DFT results

With DFT-r2SCAN, we obtain for Ag₂Al₆Co₆CuIr (I4mm) a total magnetic moment per atom of 0.58 μB per atom.
With DFT-r2SCAN, we obtain for Au₂BaGaSi (P4/nmm) a V/N of 21.9 Å³ per atom.
Calculations on the (010) surface of Ga4AlP4Sb (Cm) (3.9 Å film) with DFT-HSE06 yield a surface energy per unit area of 0.58 J/m^2.
Calculations on V_Te⁰ (next to 3 Pb, 2 Sn and 1 Zn) in Pb₄SnTe₆Zn (P1) (supercell of 36 atoms) with DFT (LDA) yield a calculated E_LUMO − E_HOMO of 0.000 eV.
With DFT-r2SCAN, we obtain for CrNa₂ScSe₄ (P2/m) a largest atomic spin magnetic moment of 3.091 Bohr magnetons.
Experiment gives CdO (Fm-3m) a mean surface energy of 0.5 J/m² (rough surface enthalpy from heat of dissolution of powder, heat of solution calorimetry). Calculations on a CdO(111) slab (Pm3̄n) (d_slab = 7.2 Å) with BLYP yield a surface energy per unit area of 0.56 J/m^2.
Calculations on MgSe₄SiTl₂ (I4̄2m) with LAK yield a mh* (harmonic average over directions) of 0.688 mₑ.
With DFT-HSE06, we obtain for Sn_Sb in a sheet of Cu₂S₅Sb₂ (1 out of 8) (remark: doubtful: the cells may differ in a second way, such as a distortion that only some of them made, so their differences needn't come from the stated change) a ΔE_sub of -0.72 eV.
With DFT-HSE06, we obtain for an AgW(100) slab (Cmme) (d_slab = 7.9 Å) an electronic DOS in a window of about ±0.2 eV centered on the Fermi energy of 0.339 states/eV per atom.
With DFT-r2SCAN, we obtain for W_Zr (site 1 of 2) in ordered Zr₀.₆Ti₀.₄N (C2/m) (1 out of 15) a unit-cell parameter a of 5.452 Å, a length of lattice vector b of 15.71 Å, a lattice parameter c of 3.138 Å, a ⟨dNN⟩ (dopant site, 6-fold coordination) of 2.228 Å and a relative change in mean atomic volume of -0.801 %.
With DFT-r2SCAN, we obtain for Cu₆LaSi₂ (P4/mmm) an electronic DOS in a window of about ±0.4 eV centered on the Fermi energy of 0.352 states/eV per atom.
Calculations on Ag_Au⁰ in AgAu₂Zn (P4/mmm) (supercell of 32 atoms) with DFT-r2SCAN yield an electronic DOS in a window of about ±0.4 eV centered on the Fermi energy of 0.250 states/eV per atom.
With PET-OMat-S (machine-learned potential), we obtain for Sr3Au4Cu2 (C2/m) a G_Hill of 19.70 GPa, a Young's modulus (Voigt–Reuss–Hill average) of 52.05 GPa, a VRH Poisson's ratio of 0.321, a longitudinal acoustic velocity (polycrystalline average) of 2.931 km s⁻¹, a transverse wave speed cT in a polycrystalline solid of 1.504 km s⁻¹ and an elastic Debye temperature θD of 171.6 K.
Calculations on CdCu₄Ta (F4̄3m) with PET-OMAD-S (machine-learned potential) yield a V/N of 13.4 Å³ per atom.
With DFT-HSE06, we obtain for B₄OsPu (Cmmm) (remark: not the ground state) a calculated electronic band gap of 0.00 eV.
With DFT (LDA), we obtain for an Au₂Ga₂MgSr(101̄0) slab (P3̄m1) (d_slab = 3.9 Å) (remark: doubtful: it includes the strain energy of another functional's geometry) a surface energy per unit area of 1.36 J/m^2.
Calculations on Si_N (site 2 of 4) in AlB₂N₂P (P3m1) (6.25% Si-doped) with DFT (LDA) yield an electronic DOS in a window of about ±0.4 eV centered on the Fermi energy of 0.091 states/eV per atom.
Calculations on BaGe₄Rh₆ (P6̄m2) with r2SCAN+D3(BJ)-ATM yield an electronic DOS in a window of about ±0.4 eV centered on the Fermi energy of 0.394 states/eV per atom.
Calculations on the (110) surface of RuFeRhGa (F-43m) (6.3 Å film) with PBEsol+DMFT yield a calculated electronic band gap of 0.00 eV.
Calculations on a BaGa₂Ir(101̄0) slab (R3̄m) (d_slab = 12.3 Å) with DFT-PBEsol yield an electronic DOS in a window of about ±0.2 eV centered on the Fermi energy of 0.608 states/eV per atom.
With vdW-DF2, we obtain for an As₂GaIn₂Sb(100) slab (I4̄m2) (d_slab = 8.6 Å) an EA of 4.49 eV.
With SG4, we obtain for an Ag₂Bi₂Sr(100) slab (P4/nmm) (d_slab = 9.5 Å) a vacuum work function of 3.73 eV.
Calculations on V_Ni⁰ (next to 2 Ag, 1 Au, 3 In and 4 Ni) in Ag₃AuIn₂Ni₆ (P3m1) (pure-element reservoirs, 36-atom supercell) with PET-OMat-S (machine-learned potential) yield an E_f of 0.61 eV.
With DFT-PBEsol, we obtain for Sc_Ta (site 1 of 4) in C₈MoNb₂Ta₅ (C2/m) (1 out of 10) an electronic DOS in a window of about ±0.4 eV centered on the Fermi energy of 0.324 states/eV per atom.
With HISS, we obtain for the (010) surface of Au3In4Sb2 (Immm) (9.4 Å film) a calculated electronic band gap of 0.00 eV.
With DFT-HSE06, we obtain for a neutral In interstitial in Co3In2O8 (C2/m) (26-atom cell) (remark: doubtful: a label or description may not fit the structure that was computed) an electronic DOS in a window of about ±0.4 eV centered on the Fermi energy of 0.000 states/eV per atom, a total magnetization of the cell of 3 Bohr magnetons and a largest atomic spin magnetic moment of 1.774 Bohr magnetons.
Calculations on an Al₄Co₂Ru₃Ta(010) slab (Amm2) (d_slab = 8.4 Å) with DFT-HSE06 yield a total magnetic moment per atom of 0.20 μB per atom.
With DFT-HSE06, we obtain for a LaPd₄Sn₂(100) slab (P4₂/mnm) (d_slab = 8.0 Å) an electronic DOS in a window of about ±0.2 eV centered on the Fermi energy of 0.370 states/eV per atom.
With DFT-HSE06, we obtain for a Cd₄Se₅Sn(100) slab (I4/mmm) (d_slab = 4.0 Å) a calculated electronic band gap of 2.06 eV.
With BEEF-vdW, we obtain for V_Br⁰ (site 1 of 2) in Br₄OTlW (C2/m) (pure-element reservoirs, 28-atom supercell) (remark: doubtful: it includes the strain energy of another functional's geometry) an E_f of 2.11 eV.
With DFT-HSE06, we obtain for a Mg₃SSe₂(010) slab (Immm) (d_slab = 10.7 Å) an EA of 2.76 eV.
With DFT-HSE06, we obtain for V_Y⁰ in Ca₃Pt₄Y (I4/mmm) (pure-element reservoirs, 32-atom supercell) (remark: doubtful: it includes the strain energy of another functional's geometry) an E_f of 4.48 eV.